C absorbed interstitially just under the (0001) surface of Ru, 1.7 C atoms/nm², lowest-energy site within 2.15 Å below the surface; r²SCAN+rVV10 on rescaled rev-vdW-DF2 geometries (remark: the same calculation in rev-vdW-DF2 missed its lab check on pure metals); absorption energy (μ_C = E(CH$_4$) − 2 E(H$_2$), gas-phase references, exothermic negative) 2.56 eV; relative energy (on-surface carbon taken as zero) 1.33 eV
ionizing collision of an electron with a free IrO$_2$F molecule producing IrOF + O⁺ + 2e; PBE0-D3(BJ)//ωB97X-D3(BJ) (remark: not checked against measurements); thermochemical threshold at 0 K 18.11 eV
a-Si:H (10% H, H$_{12}$Si$_{108}$ cell), one Ne atom, most stable site in a single supercell, center 2.47 Å from the nearest unperturbed host atom, shortest guest–host distance d(Ne–H) = 2.41 Å; r²SCAN on r²SCAN+rVV10 geometries (remark: not checked against measurements; a learned potential made the glass; bonds of the glass change); energy of solution from the gas phase (negative if energetically favourable) 0.25 eV
amorphous InGaZnO4, O atom (bonded to 3 In; 2.93 Å from the defect) at an O vacancy holding one H (charge -1; as H on metal; the missing O was bonded to 1 In, 1 Ga and 1 Zn; nearest metals Ga at 1.4 Å, In at 1.7 Å, Zn at 2.2 Å, Zn at 3.3 Å and In at 3.5 Å); LAK on r²SCAN geometries (remark: such values missed their lab check; a learned potential made the glass; metals trap two of the electrons, and in HSE06 such forms are almost never as stable as charge +1); ¹⁷O quadrupolar coupling constant C_Q 6.08 MHz
Al(CH$_3$CH(CH$_3$)O)I2* → Al(CH$_3$CH(CH$_3$)O)I* + I* on the Al-terminated γ-TiAl(110) surface; rev-vdW-DF2 (remark: this method puts whole depositions too far uphill); reaction energy for separately adsorbed reactants and products 0.16 eV
W_Hf at the 180° domain wall on (010) in polar orthorhombic Hf$_{0.5}$Zr$_{0.5}$O$_2$ (space group Pca2_1), opposite sign of tetragonal distortion in the two domains, no polar-layer offset, local Pbca structure, cations layered along [001], defect of charge +2 at fractional coordinates (0, 0, 0) of the paraelectric parent, wall area 53 Å² per defect, oxygen crosses the cation plane as the wall moves; r²SCAN on r²SCAN+rVV10 geometries (remark: not checked against measurements); energy barrier for moving the defect-free domain wall over the same wall area 0.774 eV
SiO$_2$ on Si$_{0.75}$Ge$_{0.25}$(001) biaxially strained to the Si lattice constant, Si atom (bonded to 3 O at 1.61 to 1.64 Å and 1 Si at 2.41 Å; 1.2 Å from the defect's centre; 3.3 Å into the amorphous SiO2 from the interface) at an O vacancy (charge 0; 2.7 Å into the amorphous SiO2 from the interface) in a stack; HSE (remark: one small model of the interface; the alloy is an ordered stand-in); q$_{IAO}$(Si) in the ground state 1.40 e
the transition state for diffusion of H into the Al/Ir-terminated IrAl(110) surface, 2.0 H atoms/nm², between its most stable site up to 2.15 Å deep and that 2.15 to 4.3 Å deep; rev-vdW-DF2; max. host atom displacement 0.19 angstrom; strain energy in the host matrix 0.39 eV
gaseous C2F3, name: trifluorovinyl radical; ωB97X-D3(BJ); minimum stockholder (Hirshfeld) spin population at an individual C atom 0.04; maximum Hirshfeld spin population on a single C atom 0.79
α-cristobalite SiO2(101) with 4.9 Si-CH3 per nm², surface Si atom (bonded to 3 O, and to C of the adsorbate; 2.2 Å below the adsorbate-free surface's top heavy atom) beside reacted hexafluorobutadiene (turned into C5H3F6 (with CH3 from the slab, on Si)), coverage 0.61 per nm²; HSE06 ΔSCF on r²SCAN+rVV10 geometries (remark: its lab check passed, but had no case like this; other products may be lower); Si 2p3/2 binding energy (referenced to the vacuum level of the adsorbate-free surface, calibrated to one measured line) 107.47 eV; Si 2p3/2 BE shift from the substrate signal 0.01 eV
amorphous GaZnO_x (Ga/Zn = 1/1), Ga atom (bonded to 5 O; 3.22 Å from the defect) at an O vacancy holding one H (charge +1; as H on metal; the missing O was bonded to 3 Ga; nearest metals Ga at 1.7 Å, Ga at 2.0 Å, Ga at 2.7 Å, Zn at 3.2 Å and Zn at 3.2 Å); HSE06 on r²SCAN geometries (remark: such values missed their lab check; a learned potential made the glass); C_Q (e²qQ/h) of ⁷¹Ga -19.6 MHz
RhCl3* + AlI2* → AlClI2* + RhCl2* on RhAl(110) (Al/Rh termination); harmonic transition-state theory on optB88-vdW//rev-vdW-DF2 (remark: the same calculation in rev-vdW-DF2 missed its lab check on barriers; a pose with a barely broken bond is lower; close to its periodic image, so may depend on the cell's size); log10 of the site-normalized forward rate constant in s⁻¹ at unit coverages, 200 °C 9.8; log10 of the site-normalized forward rate constant in s⁻¹ at unit coverages, 300 °C 10.2; log10 of the site-normalized forward rate constant in s⁻¹ at unit coverages, 400 °C 10.6; log₁₀(k_−1/s⁻¹), reverse step, per site with θ = 1 for each reacting adsorbate, T = 300 °C 1.7
HCl/WC(0001) (W-terminated, clean), molecular adsorbate, areal density 1.14 nm⁻²; vdW-DF2 (remark: the same calculation in r2SCAN+rVV10 missed its lab check; at best metastable, as a reacted form is lower in r2SCAN+rVV10); electronic adsorption energy ΔE$_{ads}$, exothermic negative -0.19 eV
C$_2$H$_5$* → CH$_3$* + CH$_2$* on Rh(111); r²SCAN+rVV10//rev-vdW-DF2 (remark: the same calculation in rev-vdW-DF2 missed its lab check; the slab's lower magnetic state isn't used); activation barrier relative to the adsorbed reactant 0.97 eV
hydrogen-terminated Si$_{0.5}$Ge$_{0.5}$(100) (2×1 reconstruction, one hydrogen atom at each end of every dimer), band of the symmetric C-H stretch of CH3 bonded to N (6 modes per cell) at the reacting site after the step Si-H* + Hf(NMe2)4 → Si-Hf(NMe2)3* + HNMe2, 1.2 nm² surface cell; GGA-PBEsol (remark: not checked against measurements; one random arrangement of the alloy; the product may have lower forms); per-cell infrared absorption intensity for light polarized normal to the surface 57 km/mol
zb-GaN:B with B on 4.17% of cation sites, relaxed lattice parameters and positions (zero stress), one Ga$_{46}$B$_2$N$_{48}$ SQS, no configurational averaging; r²SCAN+rVV10 (remark: the same calculation in HSE06 missed its lab check); calculated energy gap (counting any defect levels) 2.3 eV
BiPd (space group P6$_3$/mmc, No. 194), (11$\bar{2}$0) single crystal, transport along [0001], fully diffuse surface scattering (p = 0); r²SCAN + a Boltzmann size-effect model (remark: not checked against measurements; its bulk resistivity comes from a calculation that missed its lab check); film resistivity ρ at t = 5 nm, T = 295 K 28.9 μΩ·cm; film resistivity ρ at t = 10 nm, T = 295 K 20.7 μΩ·cm; film resistivity ρ at t = 20 nm, T = 295 K 16.4 μΩ·cm
CuAu-I ordered GaInAs$_2$ (space group P$\bar{4}$m2, No. 115), Pt-on-Ga substitution (PtGa), total magnetic moment 0 μB for q = +1 and 1 μB for q = 0; HSE (remark: the spin is unsure; such energies were too low in their lab check); vertical photoluminescence energy for electron capture at charge +1 0.39 eV; optical ionization energy (vertical) for electron detrapping from charge 0 0.55 eV; vertical PL energy, valence band hole captured by the defect at q = 0 0.08 eV; optical ionization energy (vertical) for hole detrapping from charge +1 0.24 eV
SiCl$_3$ + NH$_3$ abstraction channel of the gas-phase SiHCl$_3$ + NH$_2$ reaction; ωB97X-D3(BJ); reaction entropy ΔS$_r$ (298 K, 1 bar) 3.4 J/(mol K); zero-point energy correction to the reaction enthalpy 15.7 kJ/mol
the product complex of the gas-phase abstraction NbI5 + CH3 → NbI4 + CH3I, doublet; ωB97X-D3(BJ); Nb–I distance (bond broken in the reaction) 2.88 angstrom; Mayer bond order for the niobium–iodine bond that undergoes cleavage in the reaction 0.53; C–I distance (bond formed in the reaction) 2.11 angstrom; Mayer bond order of the C–I bond formed in the reaction 1.03
gaseous N2O, name: nitrous oxide; CCSD(T)//ωB97X-D3(BJ); ionization energy without geometry relaxation 12.94 eV; AIE 12.84 eV
adsorbate-free Mo (110) facet, Cl atom (bonded to 3 Mo of the surface; one of 2 alike) of reacted SiH2Cl2 (split into SiH2 (on Mo) and 2 × Cl (on Mo)), adsorbate coverage of 0.89 per nm²; r²SCAN+rVV10 (remark: other products may be lower); minimum adsorbate–substrate bond length d(Cl–Mo) 2.48 angstrom; longest Cl–Mo(surf) bond length 2.58 angstrom; height along the surface normal, measured from the adsorbate-free slab's topmost heavy atom 1.9 angstrom
the gas-phase reaction Ta(CH3)3Cl2 → Ta(CH3)Cl2 + C2H6; RPBE//PBE0-D3(BJ) (remark: not checked against measurements; a ground state's spin is unsure); enthalpy change for the reaction at 298 K 138.2 kJ/mol
clean GaAs(001)-c(4×4)β surface, reaction SiH4(g) → SiH3* + H* (dissociative adsorption) at the two atoms of one dimer (bare As and bare As), site: central dimer of a block, cell area: 1.28 nm²; rev-vdW-DF2//r²SCAN+rVV10 (remark: r2SCAN+rVV10 missed its lab check on barriers); ΔE‡ (from the adsorbed state) 1.61 eV; ΔE‡ measured from the infinitely separated reactants 1.39 eV; overall energy barrier (largest rise from any state to a later one) 1.61 eV